{"formula": "Ta₃W₃Mo₂", "sg": "Amm2, no. 38", "xc": "DFT (r2SCAN)", "a-axis length [Å]": 4.531, "unit cell dimension b [Å]": 9.072, "c [Å]": 6.404}
{"formula": "Pt5Pd7", "sg": "Cm", "xc": "DFT (r2SCAN)", "a-axis length [Å]": 11.73, "unit cell dimension b [Å]": 3.927, "c [Å]": 8.753}
{"formula": "In₄GaAl₂N₇", "sg": "Cm, no. 8", "case": "Hg-for-In substitution (Hg_In) (site 1 of 4), 1 in 8", "xc": "DFT (r2SCAN)", "a-axis length [Å]": 14.87, "unit cell dimension b [Å]": 3.311, "c [Å]": 8.293, "mean distance between the dopant and its 4 nearest neighbours [Å]": 2.264, "ΔV/V (per-atom volumes) [%]": 0.625}
{"formula": "HfPtGe", "sg": "P31m", "case": "Co substituting for Pt, 1 in 9", "xc": "DFT (r2SCAN)", "remark": "doubtful: the cells may differ in a second way, such as a distortion that only some of them made, so their differences needn't come from the stated change", "a-axis length [Å]": 6.660, "mean distance between the dopant and its 12 nearest neighbours [Å]": 2.824}